Computed values

| compound | system | functional | remark | result |
|---|---|---|---|---|
| reaction [Cu(H2O)4]⁺ + C3H6NO2⁻ ⇌ [Cu(C3H6NO2)(H2O)] + 3 H2O in aqueous solution | ligand, in any protonation state: β-alaninate | DLPNO-CCSD(T)/CBS//B3LYP-D4 plus ωB97M-V/SMD solvation with no outer waters | the same calculation in ωB97M-V/SMD missed its lab check; the method's mean absolute error on like measurements is 9.5 log units | log10 K_assoc at T = 25 °C 14.6 |
| binding of Cl⁻ to [Ge(H2O)4]²⁺ in water to give [GeCl(H2O)2]⁺ and 2 H2O | - | ωB97M-V/C-PCM//B3LYP-D4 with no outer waters | the same calculation in ωB97M-V/SMD missed its lab check | log10 K_assoc at T = 25 °C 14.2 |
| reaction [IrCl2(H2O)4]⁺ + Cl⁻ ⇌ [IrCl3(H2O)3] + H2O in aqueous solution | - | r2SCAN-D4/SMD//B3LYP-D4 with no outer waters | the same calculation in ωB97M-V/SMD missed its lab check; the method's mean absolute error on like measurements is 8.8 log units | log10 K_assoc at T = 25 °C 13.2 |
| aqueous complex formation ([Ru(CH3N5)(OH)(H2O)4]^2+ + CH2N5^- = [Ru(CH3N5)2(OH)2(H2O)2]^+ + H2O) | ligand, in any protonation state: 5-aminotetrazolate | ωB97M-V/SMD//B3LYP-D4 with no outer waters | this method missed its lab check; the method's mean absolute error on like measurements is 8.1 log units | log10 K_assoc at T = 25 °C 14.4; standard Gibbs free energy of reaction at 25 °C -82.2 kJ mol⁻¹ |
| [Al(H2O)6]³⁺(aq) + Br⁻(aq) ⇌ [AlBr(H2O)5]²⁺(aq) + H2O | - | r2SCAN-D4/SMD//B3LYP-D4 with 12 explicit outer waters | the same calculation in ωB97M-V/SMD missed its lab check; the method's mean absolute error on like measurements is 1.9 log units | log10 K_assoc at T = 25 °C -7.8 |
| [Sn(H2O)5]^2+ + C2H7NO <=> [Sn(C2H8NO)(OH)(H2O)3]^2+ + H2O (aqueous) | ligand, in any protonation state: ethanolamine | r2SCAN-D4/SMD//B3LYP-D4 with no outer waters | the same calculation in ωB97M-V/SMD missed its lab check; the method's mean absolute error on like measurements is 8.8 log units | log10 K_assoc at T = 25 °C 8.5 |
| the aqueous equilibrium [InCl4(H2O)2]⁻ + Cl⁻ ⇌ [InCl5(H2O)]²⁻ + H2O | - | PBE0-D3(BJ)/SMD//B3LYP-D4 with no outer waters | the same calculation in ωB97M-V/SMD missed its lab check; the method's mean absolute error on like measurements is 8.8 log units | log10 K_assoc at T = 25 °C 2.7 |
| formation of [Co(NH3)6]³⁺ from [Co(NH3)5(H2O)]³⁺ and NH3 in water with loss of H2O | - | LC-ωPBE-D3(BJ)/SMD//B3LYP-D4 with no outer waters | the same calculation in ωB97M-V/SMD missed its lab check; the method's mean absolute error on like measurements is 8.8 log units | log10 K_assoc at T = 25 °C 9.4 |
| [HfF(H2O)7]³⁺(aq) + F⁻(aq) ⇌ [HfF2(H2O)6]²⁺(aq) + H2O | - | PBE0-D3(BJ)/SMD//B3LYP-D4 with no outer waters | the same calculation in ωB97M-V/SMD missed its lab check; the method's mean absolute error on like measurements is 8.8 log units | log10 K_assoc at T = 25 °C 27.2 |
| complexation reaction [CrF3(H2O)3] + F⁻ ⇌ [CrF4(H2O)2]⁻ + H2O in aqueous solution | - | LC-ωPBE-D3(BJ)/SMD//B3LYP-D4 with no outer waters | the same calculation in ωB97M-V/SMD missed its lab check; the method's mean absolute error on like measurements is 8.8 log units; a structure keeps a stray imaginary mode | log10 K_assoc at T = 25 °C 14.6 |
| aqueous complexation of [Sn(NH3)3(H2O)2]²⁺ by NH3 yielding [Sn(NH3)4]²⁺ + 2 H2O | - | r2SCAN-D4/SMD//B3LYP-D4 with no outer waters | the same calculation in ωB97M-V/SMD missed its lab check; the method's mean absolute error on like measurements is 8.8 log units | log10 K_assoc at T = 25 °C 3.0 |
| aqueous ligand substitution [Ru(H2O)6]³⁺ + C2H6O2 → [Ru(C2H6O2)(H2O)4]³⁺ + 2 H2O | ligand, in any protonation state: ethylene glycol | PBE0-D3(BJ)/SMD//B3LYP-D4 with no outer waters | the same calculation in ωB97M-V/SMD missed its lab check; the method's mean absolute error on like measurements is 8.8 log units | log10 K_assoc at T = 25 °C 1.9 |
| reaction of [Cu(C2H3N3)(H2O)2]⁺ with C2H3N3 in water to give [Cu(C2H3N3)2(H2O)]⁺ and H2O | ligand, in any protonation state: 1,2,4-triazole | r2SCAN-D4/SMD//B3LYP-D4 with 12 explicit outer waters | the same calculation in ωB97M-V/SMD missed its lab check; the method's mean absolute error on like measurements is 1.9 log units; a structure keeps a stray imaginary mode | log10 K_assoc at T = 25 °C 3.9 |
| [Mg(H2O)6]^2+ + NH2OH <=> [Mg(NH2OH)(H2O)5]^2+ + H2O (aqueous) | ligand, in any protonation state: hydroxylamine | ωB97M-V/SMD//B3LYP-D4 with no outer waters | this method missed its lab check; the method's mean absolute error on like measurements is 8.1 log units | log10 K_assoc at T = 25 °C -1.3; standard Gibbs free energy of reaction at 25 °C 7.6 kJ mol⁻¹ |
| aqueous complex formation ([Ga(HO2)(H2O)5]^2+ + HO2^- = [Ga(HO2)2(H2O)4]^+ + H2O) | ligand, in any protonation state: peroxide | PBE0-D3(BJ)/SMD//B3LYP-D4 with no outer waters | the same calculation in ωB97M-V/SMD missed its lab check; the method's mean absolute error on like measurements is 8.8 log units | log10 K_assoc at T = 25 °C 17.3 |
| reaction [Sn(H2O)5]²⁺ + C2H4NO2⁻ ⇌ [Sn(C2H4NO2)(H2O)2]⁺ + 3 H2O in aqueous solution | ligand, in any protonation state: glycinate | r2SCAN-D4/SMD//B3LYP-D4 with 12 explicit outer waters | the same calculation in ωB97M-V/SMD missed its lab check; the method's mean absolute error on like measurements is 1.9 log units | log10 K_assoc at T = 25 °C 4.8 |